1. clean (010)-oriented NiSi surface (Pnma convention, b shorter than a and c), surface Ni atom (bonded to 5 Si, and to Ni of the adsorbate; 0.1 Å below the adsorbate-free surface's top heavy atom) beside reacted Ni(CO)4 (split into C3NiO3 (on Ni and Si) and CO (on Ni)), θ = 0.89 nm⁻²: r2SCAN+rVV10 (remark: the thin slab distorts; the surface is metastable, as it has a lower form; other products may be lower) shortest Ni–Si bond 2.28 Å, max. Ni-Si bond distance 2.65 Å, Ni–Ni bond length to the adsorbate 2.58 Å